DFT results

## ZrTiO₄ [#119], (100) surface plane, 5.8-Å-thick slab
GGA-PBE results
electron affinity χ: 3.88 eV

## Pt
GGA-PBE results
remark: doubtful
average DOS within approximately ±0.4 eV of the Fermi level: 1.493 states/eV per atom

## Fe2CoNi2 [I4mm]
MEAM (force field) results
Voigt–Reuss–Hill shear modulus: 70.46 GPa
aggregate Young's modulus Y (VRH): 188.0 GPa
elastic stiffness constant C11: 333.4 GPa
elastic stiffness constant C12: 86.22 GPa
elastic stiffness constant C13: 142.9 GPa
elastic stiffness constant C33: 286.2 GPa

## CdZnO₂ [#31], (100) surface plane, 10.2-Å-thick slab
GGA-PBEsol results
E_vac − E_VBM: 5.83 eV

## W₃Mo [#166], (0001) surface plane, 4.6-Å-thick slab
GGA-PBE results
remark: doubtful
workfunction: 3.96 eV

## sinoite (Si₂N₂O), (010) surface plane, 8.3-Å-thick slab
PBEsol+D3(BJ) results
electron affinity χ: 3.55 eV

## Ti₂CuAl [#65]
GGA-PBE results
remark: doubtful: it includes the strain energy of another functional's geometry
formation energy from the elements: -0.22 eV atom⁻¹

## B20 PtAl [P213], (001) surface, 7.4 Å film
GGA-PBE results
average nearest-neighbor distance: 2.552 Å
film thickness (nucleus to nucleus): 5.601 Å
minimum atomic pair distance r_min: 2.521 Å

## W₂SSe₃ [#164], P-on-S substitution (P_S), with 16.7% phosphorus
optB88-vdW results
computed largest energy gap near the Fermi level: 0.209 eV
computed gap between the highest occupied and lowest unoccupied levels: 0.000 eV

## Li₂NbBiO₆ [#148], (112̄0) surface plane, 10.4-Å-thick slab
GGA-PBE results
computed min. direct gap: 0.926 eV

## RuIr2VO8 [Cmm2]
GGA-PBE results
average DOS within approximately ±0.4 eV of the Fermi level: 0.541 states/eV per atom
spin polarisation of the electronic states near the Fermi level: 15.95 %
largest local spin magnetic moment μ_spin: 0.582 Bohr magnetons

## body-centered cubic K
WC results
remark: doubtful: the pseudopotential, basis or grid may have caused an error
average DOS within approximately ±0.4 eV of the Fermi level: 0.691 states/eV per atom